crystal & space group & system & functional & remark & result \\
\hline
second transition state in the aqueous oxidation of the Ge-Si bond of Ge(OSiH3)3-SiH3 (a cluster model of SiGe under its native oxide) by peracetic acid & - & 3 further explicit waters, etchant at 1 mol/L, multistep oxidation; at this point: Ge-Si breaks and H transfer & B3LYP-D4/C-PCM & - & interatomic distance r(Ge-Si) for the bond to the departing group 2.845 Å; imaginary frequency magnitude 364 cm⁻¹ \\
low-density amorphous InGaZnO4 (5.53 g/cm³) & - & O atom (neighbours Ga at 1.81 Å (which has 4 O), Zn at 1.99 Å (4 O), In at 2.06 Å (4 O); 1.8 Å from the defect) at an O vacancy (charge +2; the missing O was bonded to 3 In and 1 Ga; nearest metals Ga at 2.1 Å, In at 2.4 Å, In at 2.4 Å, In at 2.6 Å and In at 3.1 Å) & LAK on r2SCAN geometries & such values missed their lab check; a learned potential made the glass & C_Q(¹⁷O) 4.82 MHz; EFG asymmetry parameter η 0.54 \\
pristine copper (111) substrate & - & Cl atom (bonded to Ga) of intact adsorbed GaCl, θ = 1.14 nm⁻² & PBEsol ΔSCF on r2SCAN+rVV10 geometries & its lab check passed, but had no case like this & binding energy of the Cl 2p3/2 photoemission line (zero at the Fermi level, calibrated using one measured line) 198.56 eV \\
SiFI2⁻(g) → SiI2(g) + F⁻(g) & - & - & ωB97M-V//ωB97X-D3(BJ) & not checked against measurements & ΔE of dissociation at 0 K 4.49 eV \\
Si(100)-(2×1):H,OH (one of each per dimer, OH at the same end of every dimer in a row) & - & band of the antisymmetric Si-O stretch of O bonded to two Si (one mode per cell) at the reacting site after the step O-H* + SiMe3(NMe2) → O-SiMe3* + HNMe2, simulation cell of 1.2 nm² & r2SCAN+rVV10 & not checked against measurements; this method's intensities are noisy on Si and Ge, and weak ones by twofold or more; the product may have lower forms & infrared intensity per cell for polarization perpendicular to the surface 230 km/mol \\
H-covered AlN(000-1) & - & reaction Mg(C5H5)2(g) + H* → MgC5H5* + C5H6(g) (exchange with a surface group; the molecule's C atom bonds to the surface group's H atom, and the rest of the molecule stays on the surface) at a surface N atom, H on three top atoms in four, 1.00 nm² cell & RPBE//r2SCAN+rVV10 & not checked against measurements & reactant adsorption energy (negative if bound) 0.57 eV; reaction energy from separated reactants to separated products 0.27 eV; product-complex energy relative to the separated reactants (products adsorbed, not yet desorbed) 1.65 eV \\
3C-SiC & F-43m & interstitial Mg, charge +2, no free-carrier scattering, 1e20 defects/cm³ & r2SCAN + T-matrix and Boltzmann transport & this method missed its lab check on dopants that give free carriers; the defect's scattering is probably a little low; may not be converged in the phonon mesh & κ_lat at 300 K with boundary scattering (L = 20 nm) 27.0 W/mK; κ_lat at 300 K with boundary scattering (L = 100 nm) 59.9 W/mK; κ_lat at 300 K with boundary scattering (L = 1000 nm) 124 W/mK \\
SiH4* + Cl* → SiH3* + HCl* on Si-terminated NbSi2(10-12) & - & - & harmonic transition-state theory on optB88-vdW//rev-vdW-DF2 & the same calculation in rev-vdW-DF2 missed its lab check on barriers; only an estimate, as no saddle converged & lg(kf/s⁻¹) at 200 °C, site-normalised, unit coverages -0.1; lg(kf/s⁻¹) at 300 °C, site-normalised, unit coverages 2.3; lg(kf/s⁻¹) at 400 °C, site-normalised, unit coverages 4.1; log₁₀(k_−1/s⁻¹), reverse step, per site with θ = 1 for each reacting adsorbate, T = 300 °C 9.5 \\
Co substituting for Al at the (211) twin boundary in θ-CuAl2 & - & GB solute coverage = 1.36 atoms nm⁻² & DFT-r2SCAN & may include another fault beside the boundary; the functionals differ on the solute's moment & μ(Co solute) 0.90 Bohr magnetons \\
boron substituted for silicon at the coincidence interface between silicon-terminated CoSi2(111) and beta-Si3N4(0001) & - & 1 solute per 0.49 nm², 4:1 surface unit cell match, twist angle 0°, Si3N4 strain -1.2% and -1.2% & DFT-PBEsol & not checked against measurements; an idealized interface, with no sites tried inside the Si3N4 & minimum segregation energy over all sites, relative to a substitutional site in bulk CoSi2 (negative if bound) -0.96 eV \\
the reaction (CH3)3CNH2* → CH3C(CH2)(CH3)NH2* + H* on Mo(110) & - & - & RPBE//rev-vdW-DF2 & - & activation barrier relative to the adsorbed reactant 0.87 eV; transition-state level on the energy profile, with the gas-phase reactant as zero 0.50 eV \\
clean (0001) surface of ruthenium & - & reaction MoO2Cl2 → MoO2Cl* + Cl* at a full inhibitor layer of aniline (bound by aniline → C6H6N* + ½ H2; 1.9 per nm²), supercell area of 1.57 nm² & r2SCAN+rVV10 & not checked against measurements & energy of the adsorbed products relative to the separated reactants -4.10 eV \\
dehydrated amorphous SiO2 with strained, exposed Si sites and 1.4 free OH/nm² & - & C atom (bonded to 2 H, C and Ru, and to Si of the surface) of intact adsorbed (2,4-dimethylpentadienyl)(ethylcyclopentadienyl)ruthenium, θ = 0.69 nm⁻² & r2SCAN ΔSCF on r2SCAN+rVV10 geometries & not checked against measurements; one small patch, and a learned potential made the glass; the surface is metastable, as it has a lower form & core-level C 1s binding-energy shift (relative to C bonded to 2 H, C and Ru in gaseous Ru(EtCp)(dmpd)) 1.86 eV; initial-state part of the C 1s shift (relative to C bonded to 2 H, C and Ru in gaseous Ru(EtCp)(dmpd)) 2.34 eV; final-state (screening) part of the C 1s shift (relative to C bonded to 2 H, C and Ru in gaseous Ru(EtCp)(dmpd)) -0.48 eV \\
tetragonal WSi2 (001) surface & I4/mmm & outer planes as cut: Si/W/Si/Si at depths of 0.0/1.3/2.6/3.9 Å, axes: 3.2 × 3.2 × 7.9 Å & rev-vdW-DF2 & not checked against measurements & surface energy 2.7 J/m² \\
gaseous SbF3⁺ & - & doublet, cation of: antimony trifluoride & ωB97X-D3(BJ) & - & zero point energy (ZPE) 0.168 eV \\
amorphous 4:2:3 indium-gallium-zinc oxide & - & In atom (with a share of the trapped electrons; neighbours O at 2.13, 2.15, 2.16 and 2.37 Å; nearest metal Zn at 2.78 Å; 2.76 Å from the defect) at an O vacancy holding one H (charge -1; as H on metal; the missing O was bonded to 2 In and 2 Zn; nearest metals In at 2.1 Å, Zn at 2.2 Å, Zn at 2.3 Å, In at 2.4 Å and In at 2.8 Å) & HSE06 ΔSCF on r2SCAN geometries & not checked against measurements; a learned potential made the glass; it may ionize in a larger cell; metals trap two of the electrons, and in HSE06 such forms are almost never as stable as charge +1; without the cell's charged background, about 0.2 eV higher per unit of positive charge & In 3d XPS binding energy shift vs. the mean over In atoms in the defect-free film -1.13 eV \\
B-Ta2O5 & C2/c & P_O, Wyckoff position 8f, coordinated by 2 Ta at 1.92 Å on average & DD-RSH-CAM & - & minimum P–O interatomic distance in charge state +7 1.52 Å; magnitude of the P displacement from its lattice site for defect charge +7 1.91 Å; minimum P–O interatomic distance in charge state +5 1.54 Å; magnitude of the P displacement from its lattice site for defect charge +5 1.53 Å; minimum P–O interatomic distance in charge state +3 1.59 Å; magnitude of the P displacement from its lattice site for defect charge +3 1.41 Å \\
gas-phase reaction cyclo[C(CH(CH3)2)CH2CH2CH(CH3)CH2CH] → cyclo[C(CH(CH3)2)CH2CH2CH(CH3)CHCH] + H & - & - & a collision-limit estimate on ωB97M(2)//PBE0-D3(BJ) with Lindemann falloff & not checked against measurements & log10 of an upper bound on the rate constant in s⁻¹ at 300 °C, in 100 Pa of N2 -15.2 \\
gaseous SiMe(NH2)2 & - & name: diamido(methyl)silicon & ωB97M-V//ωB97X-D3(BJ) & - & cation relaxation energy (E_relaxed − E_neutral geometry) -1.46 eV; negative-ion energy change on relaxing from the neutral's geometry -0.63 eV \\
GeH4 on hydroxylated bixbyite Y2O3(111) with 3.1 bridging OH per nm² & - & molecular adsorption, coverage 0.52 nm⁻² & r2SCAN+rVV10 & - & E_def(surface) 0.00 eV; adsorbate distortion energy 0.00 eV; E_int between the deformed adsorbate and surface -0.41 eV; nonlocal dispersion component of E_ads -0.20 eV; change in zero-point energy upon adsorption 0.04 eV; highest harmonic ν̃ of the adsorbate 2172 cm⁻¹ \\
gas-phase reaction SiH(NMe2)3 + H2O → Si(NMe2)3(OH) + H2 & - & - & transition-state theory on r2SCAN-D4//PBE0-D3(BJ) & not checked against measurements; the barrier from the reactants' complex may be much higher & log10(k′/s⁻¹), with k′ the pseudo-first-order rate constant at 100 Pa co-reactant and 200 °C -12.7; log10(k′/s⁻¹), with k′ the pseudo-first-order rate constant at 100 Pa co-reactant and 300 °C -10.1; log10(k′/s⁻¹), with k′ the pseudo-first-order rate constant at 100 Pa co-reactant and 400 °C -8.3 \\
dissociative electron ionisation of an isolated HfH3Cl molecule into HfH3⁺, atomic chlorine and 2 outgoing electrons & - & - & CCSD(T)//ωB97X-D3(BJ) & not checked against measurements & thermochemical threshold Eth(0 K) 12.91 eV \\
interface-adjacent O vacancy in the SiO2/4H-SiC(1-100) heterostructure & - & interface 2, depth 0.3 Å into a-SiO2, 2 silicon neighbors & DFT-HSE06 & one site in one model; this method missed its lab check & effective correlation energy U_eff at charge state +1 -0.21 eV \\
bare Cu(111) versus methylated amorphous SiO2 (a model of SiOCH), with 2.8 Si-CH3 and 1.4 OH per nm² & - & initial uptake of bis(ethylcyclopentadienyl)ruthenium after the inhibitor acetic acid (100 Pa; a layer with a one-molecule gap in each cell wherever it stays, which leaves SiOCH with none), at 10 Pa precursor & transition-state theory on r2SCAN+rVV10 (no better than guessing on published processes) & this method missed its lab check on sticking probabilities; first steps on ideal surfaces, not a film's selectivity; one patch of a glass that a learned potential made; the slab may have a lower form; this approach missed its lab check on selectivity; uptake on Cu(111) is rough; uptake on SiOCH may be too high & log10 of the relative uptake rate on Cu(111) versus SiOCH at 250 °C 5.5; log10 of the relative uptake rate on Cu(111) versus SiOCH at 350 °C 3.9 \\
SiO2 on Si0.5Ge0.5(001) strained to Si & - & O atom (bonded to 2 Si at 1.61 to 1.62 Å with an angle of 157°; 4.7 Å into the amorphous SiO2 from the interface) in a stack & DFT-HSE06 & one small model of the interface; the alloy is an ordered stand-in & IAO-derived net atomic charge q(O) in the ground state -0.92 e \\
gas-phase reaction PH2(NMe2) → PH2 + NMe2 & - & - & a collision-limit estimate on ωB97M-V//PBE0-D3(BJ) & not checked against measurements & common logarithm of an upper bound on the high-pressure-limit rate constant in s⁻¹ at 200 °C -12.2; common logarithm of an upper bound on the high-pressure-limit rate constant in s⁻¹ at 300 °C -6.8; common logarithm of an upper bound on the high-pressure-limit rate constant in s⁻¹ at 400 °C -3.1 \\
CO on P's site in free-standing monolayer phosphorene & - & - & dielectric-dependent range-separated hybrid r2SCAN & a charge is only barely stable & most positive stable charge state 1 e; lowest stable charge state -1 e \\
gaseous AsMe3 & - & name: trimethylarsine & r2SCAN-D4//ωB97X-D3(BJ) & this method's mean absolute error is over its lab check's limit & vertical IP 8.51 eV \\
gas-phase electron-impact dissociative ionization BF(OH)2 + e⁻ → OH⁺ + BF(OH) + 2e⁻ & - & - & CCSD(T)//ωB97X-D3(BJ) & not checked against measurements & thermochemical threshold Eth(0 K) 19.28 eV \\
the gas-phase reaction Zr(NEt2)4 + H2S → Zr(NEt2)3(SH) + HNEt2 & - & - & ωB97M(2)//PBE0-D3(BJ) & not checked against measurements; the barrier from the reactants' complex may be much higher & ΔH^‡ at 298 K for one step, referenced to isolated reactants 3.8 kJ/mol \\
amorphous 1:2:1 indium-gallium-zinc oxide & - & O vacancy (charge +1; the missing O was bonded to 2 Ga and 1 Zn; nearest metals Zn at 1.8 Å, Ga at 1.9 Å, Ga at 2.3 Å, Ga at 2.9 Å and Ga at 3.6 Å) & HSE06 on r2SCAN geometries & not checked against measurements; a learned potential made the glass; this form is never the stable one in HSE06 & In, Ga and H hyperfine-induced ESR width (SD of the full spectrum about its centre) 80.9 mT; rms EPR linewidth ΔB_rms (whole pattern, In, Ga and H hyperfine structure, top-contributing nucleus left out) 14.7 mT; PR_spin (fraction of cell, ≈170 atoms) 0.032 \\
Si-N bond scission by aqueous H2SO4 in Si(OH)3-N(SiH3)2 (a model cluster for Si3N4) & - & associative mechanism, 3 additional explicit waters, preformed etchant complex at 1 mol/L & PBE0-D3(BJ)/SMD//B3LYP-D4 & this method missed its lab check; ωB97M-V's Si-N barriers are far below those from measured etch rates & effective activation Gibbs energy at 25 °C (maximum rise above the lowest preceding minimum, reactants included) 46.4 kJ/mol; log10 of the Eyring rate constant per bond (s⁻¹) at 25 °C and 1 M preassociated etchant 4.7 \\